Calculated properties

| Crystal | Space group | Method | Bulk modulus [GPa] |
|---|---|---|---|
| monoclinic CaAs2 (calcium arsenide) | P21/m | r2SCAN+rVV10 | 53 |
| Be2V2O7 | P-1 | r2SCAN+rVV10 | 101 |